When In-doped Si₃Ge (P-4m2, 1.04% of Si sites substituted, 3.8×10²⁰ cm⁻³) (ordered alloy, periodic array of neutral dopants, site beside 2 Si and 2 Ge, at the undoped r2SCAN lattice, site symmetry mm2, no spin-orbit coupling) is calculated with r2SCAN (remark: not checked against measurements; another form is close in energy, and other methods may prefer it), the E_VBM − EF is 0.168 eV and the distance of the Fermi level below the bottom of the conduction band is 0.617 eV.
We ran LAK on r2SCAN+rVV10 geometries on Mo-site-doped 2H-MoSe₂ (P63/mmc) with an atomic ratio Nb/(Mo + Nb) of 4.17% (6.7×10²⁰ cm⁻³) (layered bulk, periodic dopants (q = 0), undoped r2SCAN+rVV10 cell, w/o SOC) (remark: not checked against measurements; the sampled k-points may miss some valleys) and found that its Fermi level position below the valence band maximum of the undoped host at the same hole concentration with a jellium background is 0.293 eV.
When bulk InAs (F-43m) in which 3.7% of the arsenic sites are occupied by carbon (impurity density 6.6×10²⁰ cm⁻³) (neutral dopants in a periodic supercell, lattice constants fixed at the undoped r2SCAN+rVV10 values, without SOC) is calculated with LAK on r2SCAN geometries (remark: not checked against measurements), the Fermi level position below the valence band maximum of the undoped host at the same hole concentration with a jellium background is 0.195 eV.
When InAs (F-43m) with Be on 3.7% of the In sites (6.6×10²⁰ cm⁻³) (periodic array of neutral dopants, at the undoped r2SCAN+rVV10 lattice, no spin-orbit coupling) is calculated with HSE06 on r2SCAN geometries (remark: not checked against measurements), the Fermi level position below the valence band maximum of the undoped host at the same hole concentration with a jellium background is 0.218 eV.